Within one-shot HSE06 on r2SCAN+rVV10 orbitals and geometries, a free-standing (101) film of 5 cation layers cut from tetragonal (P42/nmc) Hf0.5Zr0.5O2 (indexed on a 3.6 × 3.6 × 5.2 Å cell, Hf and Zr in alternate planes, with 2 × (O replaced by 2 F) on each face per 45 Å² cell) (remark: not checked against measurements; the bare film is only metastable) is found to have a reaction energy relative to the bare film per O replaced by 2 F, consuming HF and releasing H₂O (negative if favorable) of -2.094 eV and an ionization potential change ΔI compared with the bare slab (bulk valence band top to vacuum level, both faces averaged) of 1.53 eV. a substrate-free ZrO₂ film 6 cation layers thick, cut parallel to the (110) plane of the tetragonal P42/nmc crystal (orientation given for a 3.6 × 3.6 × 5.2 Å bulk cell, each surface carrying 4 adsorbed H₂O per 26 Å²) was studied in one-shot HSE06 on r2SCAN+rVV10 orbitals and geometries (remark: the same calculation in r2SCAN+rVV10 missed its lab check; the bare film is only metastable), where its mean H₂O uptake energy per molecule, relative to the adsorbate-free film (negative if downhill) equals -1.048 eV. a substrate-free HfO₂ film 5 cation layers thick, cut parallel to the (101) plane of the tetragonal P42/nmc crystal (orientation given for a 3.6 × 3.6 × 5.2 Å bulk cell, each surface carrying 1 adsorbed HCl per 45 Å²) was studied in one-shot HSE06 on r2SCAN+rVV10 orbitals and geometries (remark: not checked against measurements; the bare film is only metastable), where its mean HCl uptake energy per molecule, relative to the adsorbate-free film (negative if downhill) equals -1.976 eV.